ScInS3 in R-3
functional: r2SCAN+rVV10 with independent particles and r2SCAN+rVV10's gap
electronic permittivity by independent particles: 7.91
spread of the onset of absorption between polarisations: 0.08 eV

BaAlSiH in P3m1
functional: r2SCAN with independent particles and r2SCAN's gap
electronic permittivity by independent particles: 12.41
spread of the onset of absorption between polarisations: 0.00 eV